Computed values

Crystal; Symmetry; System; Theory; Remark; Result
AlP (F-43m) with Be on 3.12% of the Al sites (7.6×10²⁰ cm⁻³); -; periodic array of neutral dopants, at the undoped r2SCAN lattice, no spin-orbit coupling; LAK on r2SCAN geometries; the same calculation in HSE06 missed its lab check; calculated dopant-induced band-gap change ΔEg between host-derived band edges -0.022 eV
MgO; -; Co_Mg center, N↑ − N↓ equivalent to 1 μB at q = +2 and 0 μB at q = +1; r2SCAN; "the spin is unsure; a lower electronic state was found; such values missed their lab check"; "lattice relaxation energy in charge state +2, starting from the relaxed structure of charge state +1 0.84 eV; Huang–Rhys factor in charge state +2, starting from the geometry of charge state +1 11; ħω_eff, charge state q = +2, along the +2/+1 configuration coordinate 67 meV; lattice relaxation energy in charge state +1, starting from the relaxed structure of charge state +2 0.89 eV; Huang–Rhys factor in charge state +1, starting from the geometry of charge state +2 12; ħω_eff, charge state q = +1, along the +2/+1 configuration coordinate 69 meV"
the aqueous equilibrium [WO3(OH)]⁻ + C2H4O3 ⇌ [WO2(C2H2O3)(OH)]⁻ + H2O; -; ligand, in any protonation state: glycolate; ωB97M-V/C-PCM//B3LYP-D4 with no outer waters; not checked against measurements, and ωB97M-V/SMD's mean absolute error on binding constants is 9.3 log units; log Keq at 25 °C 8.1
the gas-phase protolysis HfHCl3 + H2 → HfH2Cl2 + HCl; -; -; collision-limit rate theory on r2SCAN-D4//ωB97X-D3(BJ); "the same calculation in ωB97M-V missed its lab check on rates; no saddle was found, and the real rate may be far lower"; "base-10 logarithm of an upper limit to the limiting high-pressure rate constant k∞ in cm³ molecule⁻¹ s⁻¹ at 100 °C -37.1; base-10 logarithm of an upper limit to the limiting high-pressure rate constant k∞ in cm³ molecule⁻¹ s⁻¹ at 200 °C -30.9; base-10 logarithm of an upper limit to the limiting high-pressure rate constant k∞ in cm³ molecule⁻¹ s⁻¹ at 300 °C -26.8; base-10 logarithm of an upper limit to the limiting high-pressure rate constant k∞ in cm³ molecule⁻¹ s⁻¹ at 400 °C -23.9"
intermediate in aqueous H2O2 oxidation of the Zn-Te bond in the Zn(OH)(H2O)2-TeH ZnTe cluster model; -; "3 further explicit waters, etchant at 1 mol/L, multistep oxidation; at this point: with the bond whole and a new group other than water on the metal"; B3LYP-D4/C-PCM; -; d(Zn–Te) for the bond to the leaving group 2.578 Å
amorphous indium zinc oxide with an atomic In:Zn ratio of 1:5; -; "Zn atom (bonded to 3 O and 1 H; to 4 O without the defect; 1.73 Å from the defect) at an O vacancy holding one H (charge +1; as H on metal; the missing O was bonded to 4 Zn; nearest metals Zn at 1.9 Å, Zn at 2.0 Å, Zn at 2.1 Å, Zn at 2.1 Å and Zn at 3.5 Å)"; HSE06 on r2SCAN geometries; "such values missed their lab check; a learned potential made the glass"; ⁶⁷Zn NQCC (C_Q) -10.6 MHz
non-crystalline In2O3; -; "In atom (bonded to 5 O; 3.49 Å from the defect) at interstitial H (charge +1; as a hydroxyl; nearest metals In at 2.6 Å, In at 2.7 Å, In at 3.1 Å, In at 3.3 Å and In at 3.4 Å)"; r2SCAN; "such values missed their lab check, which had only other elements; a learned potential made the glass; includes a lasting rearrangement of the glass"; "¹¹⁵In nuclear quadrupole coupling constant (C_Q) 253 MHz; electric-field-gradient (EFG) asymmetry η 0.52"
MoC; P-6m2, no. 187; Ca_Mo center, chemical potentials bounded by the elemental phases or spontaneous vacancy formation, competing compounds not considered; RPBE on r2SCAN geometries; not checked against measurements; "Ca impurity formation energy in the Mo-rich limit, referenced to bulk Ca 5.20 eV; Ca impurity formation energy in the C-rich limit, referenced to bulk Ca 4.83 eV"
aqueous conversion of [Ce(C3H6NO2)(H2O)6]²⁺ (distorted dodecahedral, doublet, ligand bound by 2 carboxyl O) to [Ce(C3H6NO2)(H2O)6]²⁺ (capped trigonal prismatic, doublet, ligand bound by 1 carboxyl O); -; ligand, in any protonation state: β-alaninate; ωB97M-V/SMD//B3LYP-D4 with no outer waters; not checked against measurements; standard-state Gibbs free energy change (25 °C) 9.5 kJ/mol
near-interface Ga vacancy, Al2O3 on (0001) GaN; -; Al2O3/GaN interface 1, gallium-polar (0001) orientation of the GaN, 0.8 Å into the GaN; TASK; "one site in one model; a metastable level in HSE06; the defect moves or rebonds away from this site; includes a wider rearrangement of the stack; the same calculation in HSE06 missed its lab check"; Et − Ev (+2/+1), GaN 1.36 eV
ZnSe; -; Mn_i center; r2SCAN with HSE06 band edges; "a lower state may be missing; a further charge may be stable"; "most positive stable charge state 2 e; lower end of the stable charge-state range 0.00 e"
interstitial H near the interface of HfO2 on In-terminated InAs(001); -; 2.1 Å into the InAs from interface 1, the upper cation-terminated (001) face of InAs against HfO2, bonded to 1 As at charge +1, bonded to 1 In at charge -1; HSE06; "one site in one model; one charge is only metastable; this method missed its lab check"; "trap energy ET − EV for the +1/-1 transition, with respect to the a-HfO2 valence band 3.51 eV; separation between the amorphous HfO2 conduction-band edge and the +1/-1 trap level, EC − Et 2.04 eV; Et − Ev (0/-1), InAs 0.87 eV; distance below the InAs CBM of the Fermi level at which charge states 0 and -1 have equal formation energy -0.63 eV; trap energy ET − EV for the 0/-1 transition, with respect to the a-HfO2 valence band 3.36 eV; separation between the amorphous HfO2 conduction-band edge and the 0/-1 trap level, EC − Et 2.20 eV"